DFT results

| crystal | symmetry | case | theory | result |
|---|---|---|---|---|
| IrNi5Cu4 | P4/mmm | - | PBEsol+DMFT | largest lasting moment of a d shell in the paramagnet 0.320 μB; largest instantaneous moment of a d shell 1.028 μB; mass enhancement of the quasiparticles 1.782 |
| intermetallic Ru3Pt | No. 139 | - | PBEsol+DMFT | largest lasting moment of a d shell in the paramagnet 0.139 μB; largest instantaneous moment of a d shell 1.592 μB; mass enhancement of the quasiparticles 1.208 |
| magnesium iridium copper oxide Mg2IrCuO6 | No. 146 | - | PBEsol+DMFT | largest lasting moment of a d shell in the paramagnet 0.008 μB; largest instantaneous moment of a d shell 0.295 μB; mass enhancement of the quasiparticles 1.000 |
| tungsten vanadium tin sulfide W2VSnS8 | No. 44 | biaxially strained by -2.25% in the (010) plane | PBEsol+DMFT | largest lasting moment of a d shell in the paramagnet 0.964 μB; largest instantaneous moment of a d shell 1.946 μB; mass enhancement of the quasiparticles 2.136 |
| tungsten vanadium oxide W2VO6 | No. 136 | - | PBEsol+DMFT | largest lasting moment of a d shell in the paramagnet 2.765 μB; largest instantaneous moment of a d shell 2.933 μB |
| Mn2FeCoNi2 | P3m1 | +4.5% shear strain between [11-20] and [1-100] | PBEsol+DMFT | largest lasting moment of a d shell in the paramagnet 3.465 μB; largest instantaneous moment of a d shell 3.637 μB |
| intermetallic Hf3Ru4Zn | No. 166 | - | PBEsol+DMFT | largest lasting moment of a d shell in the paramagnet 0.083 μB; largest instantaneous moment of a d shell 1.440 μB; mass enhancement of the quasiparticles 1.079 |
| intermetallic CrFe5Al2 | No. 139 | under uniaxial strain of +2.4% in the [001] direction, other dimensions fixed | PBEsol+DMFT | largest lasting moment of a d shell in the paramagnet 1.898 μB; largest instantaneous moment of a d shell 2.375 μB |
| MnP-type MoAs | - | +6.75% shear, axes [001] and [010] | PBEsol+DMFT | largest lasting moment of a d shell in the paramagnet 0.130 μB; largest instantaneous moment of a d shell 1.762 μB; mass enhancement of the quasiparticles 1.138 |
| manganese aluminum oxide Mn7Al2O6 | No. 12 | - | PBEsol+DMFT | largest lasting moment of a d shell in the paramagnet 4.654 μB; largest instantaneous moment of a d shell 4.695 μB |
| Ti2Br5F | No. 38 | - | PBEsol+DMFT | largest lasting moment of a d shell in the paramagnet 0.530 μB; largest instantaneous moment of a d shell 1.424 μB; mass enhancement of the quasiparticles 1.630 |
| intermetallic Fe2Pt2Ni3 | No. 65 | -0.5% uniaxial deformation along [100] | PBEsol+DMFT | largest lasting moment of a d shell in the paramagnet 2.204 μB; largest instantaneous moment of a d shell 2.579 μB |